First-principles data

crystal & symmetry & functional & result \\
\hline
Bi3Se4 & Cmmm & r2SCAN+rVV10 & bismuth 6s occupation number per atom 2.0; DOS-weighted average of E − EF over occupied Bi 6s states -11.39 eV; bismuth 6p occupation number per atom 2.4; selenium 4p occupation number per atom 4.5; DOS-weighted average of E − EF over occupied Se 4p states -3.47 eV \\
YRu6As4 & P-6m2 & DFT (r2SCAN) & reflectance at a wavelength of 450 nm 52 %; reflectance at a wavelength of 550 nm 51 %; reflectance at a wavelength of 633 nm 51 %; reflectance at a wavelength of 650 nm 52 % \\
ScZnGa & Imm2 & DFT (r2SCAN) & bulk modulus 87 GPa \\
CmSb5O12 & R-3m & DFT (r2SCAN) & effective density of states in the valence band at 300 K 5.9e+20 per cm³; energy separation to the next valence band of the same spin 0.00 eV; energy offset to the valence-band maximum of the other spin channel 0.10 eV \\
BiTeS & C2/m & r2SCAN+rVV10 & Bi 6s partial density of states at the Fermi level per eV per Bi atom 0.003; Bi 6p partial density of states at the Fermi level per eV per Bi atom 0.010; Te 5s partial density of states at the Fermi level per eV per Te atom 0.011; Te 5p partial density of states at the Fermi level per eV per Te atom 0.094; S 3p partial density of states at the Fermi level per eV per S atom 0.014 \\
CrCuAu6 & P4/mmm & DFT (r2SCAN) & average QTAIM atomic volume of Cr 11.3 Å^3; average QTAIM atomic volume of Cu 11.6 Å^3; average QTAIM atomic volume of Au 18.3 Å^3 \\
EuOI (europium(III) oxyiodide) & P4/nmm & hybrid DFT (HSE06) & calculated minimum vertical gap between the valence and conduction bands 1.41 eV \\
Mg6PdIn2 & P-62m & DFT (r2SCAN) & closest Mg–Pd contact distance 2.68 Å; closest Mg–In contact distance 3.03 Å \\